Computed values

1. rhombohedral Li<sub>2</sub>NbBiO<sub>6</sub> (lithium niobium bismuth oxide) (space group R-3, no. 148): PBE theoretical smallest direct gap 1.775 eV
2. HfZrO4 (space group P21/c): HSE06@PBE theoretical smallest direct gap 5.686 eV
3. monoclinic Ga<sub>3</sub>P<sub>2</sub>N (space group Cc, no. 9), +3% [100] uniaxial strain, lateral dimensions fixed: PBEsol mean electron mass 0.10 m_e
4. trigonal HfTiVN<sub>3</sub> (hafnium titanium vanadium nitride) (space group P-3m1, no. 164), P-3m1-type order, 33% pairs of dissimilar atoms: SevenNet-l3i5 (machine-learned potential) volume 10.0 Å³/atom